tetragonal CaPd₂O₄ in I4₁/a by DFT-r2SCAN → net magnetic moment μ 0.2 μ_B/atom
monoclinic In₅Bi₂Te in Cm by r²SCAN+rVV10 → crystal elongation from the Wulff construction 1.03, degree of flatness of the equilibrium particle shape 1.072, relative area of the most exposed facet family in the Wulff construction 17 %, average surface energy of the equilibrium crystal shape 0.47 J m⁻², 5 nm particle formation energy 0.024 eV/atom, sphericity of the equilibrium crystal shape 0.95
orthorhombic Hf₃N₂ in Immm by DFT-r2SCAN → shear modulus of elasticity 114 GPa, Young's modulus 290 GPa
Lu5In4 in P63/mcm by r²SCAN+rVV10 → net magnetic moment μ 0.0 μ_B/atom